Computed values

We ran HSEsol on K3Cr2P3S12 (#14) (remark: it relaxed far from the starting structure) and found that its theoretical band gap is 3.12 eV.